Calculations on perovskite SrZrO3:In,F (1 In_Zr + 1 F_O per 8 f.u.) (most stable configuration found, fully relaxed, P1 symmetry, pseudocubic a ≤ b ≤ c) with PBEsol on r²SCAN+rVV10 geometries (remark: not checked against measurements) yield a mean Born effective charge of Sr along a of 2.50 e, a mean Born effective charge of Sr along b of 2.50 e, a mean Born effective charge of Sr along c of 2.48 e, a mean Born effective charge of Zr along a of 5.83 e, a mean Born effective charge of Zr along b of 5.81 e and a mean Born effective charge of Zr along c of 5.70 e.